pristine Ru(0001), reaction [C4H9S]* + Al(iBu)3 → iBu* + [C4H9S]Al(iBu)2 (Al(iBu)3 = triisobutylaluminium) at a full inhibitor layer of butanethiol (bound by BuSH → C4H9S* + ½ H2; 5.7 per nm²), less one molecule per cell,, 10 Pa gas pressure, 1.57 nm² cell
functional: transition-state theory on rev-vdW-DF2//r2SCAN+rVV10
remark: not checked against measurements; a higher saddle may lie on the way; an inhibitor lifts off the surface, over an unknown barrier; an unconfirmed saddle; the separated products may be too high; with estimated vibrations
log10(r$_{net}$ / s⁻¹) per site at 150 °C, competing reactions neglected: -20.3
log10(r$_{net}$ / s⁻¹) per site at 250 °C, competing reactions neglected: -17.0
log10(r$_{net}$ / s⁻¹) per site at 350 °C, competing reactions neglected: -14.6

(101) face of α-cristobalite (SiO$_{2}$) bearing 4.9 single silanol groups per square nanometer, reaction Ru(PhEt)(Et-chd) → Ru(PhEt)* + Et-chd (with further changes of bonds; Ru(PhEt)(Et-chd) = (1-ethyl-1,4-cyclohexadiene)(ethylbenzene)ruthenium), simulation cell cross-section 1.63 nm²
functional: HSE06-D3(BJ)//r2SCAN+rVV10
remark: not checked against measurements
overall energy change from isolated reactants to isolated products (with annealing of the surface): 0.51 eV

amorphous HfO2 with 6.7 OH per nm², reaction Hf(NMe2)4 → HfC8H24N4(H)* (in which the surface's O-H bond parts, with what it took from the surface in brackets; Hf(NMe2)4 = tetrakis(dimethylamido)hafnium) at a full inhibitor layer of (3-aminopropyl)triethoxysilane (bound by APTES + H* → SiC7H18NO2* + C2H6O; 1.7 per nm²), less one molecule per cell,, 1.19 nm² cell, gas at 10 Pa
functional: transition-state theory on optB88-vdW//r2SCAN+rVV10
remark: not checked against measurements; from a constrained structure, not a true saddle; one patch of a glass that a learned potential made; the reference layer relaxed to a lower form; with estimated vibrations
log10 of the surface reaction rate constant relative to the adsorbed state, k in s⁻¹, T = 250 °C: 9.4

clean TiN (100) facet, reaction LaCp3 → C15H14La* + H* (by C-H scission, on the surface's metal atoms; LaCp3 = tris(cyclopentadienyl)lanthanum) at a full inhibitor layer of aniline (bound by aniline → C6H6N* + ½ H2; 4.5 per nm²), simulation cell cross-section 1.78 nm²
functional: optB88-vdW//r2SCAN+rVV10
remark: not checked against measurements; other bonds change too
transition-state energy relative to the separated reactants: 2.10 eV
inhibitor-induced shift in transition-state energy (inhibited minus uninhibited surface, each at its best site): 2.19 eV
reaction energy with the products still adsorbed, referenced to the separated reactants: 2.03 eV

bare W(110), reaction HfCl4 → HfCl3* + Cl* at a full inhibitor layer of (3-aminopropyl)triethoxysilane (bound by APTES → SiC7H18NO2* + C2H5O*; 1.3 per nm²), less one molecule per cell,, 1.48 nm² cell
functional: r2SCAN+rVV10
Hf–Cl distance between the reacting atoms in the transition state: 3.12 Å
Cl–W distance between the reacting atoms in the transition state: 2.69 Å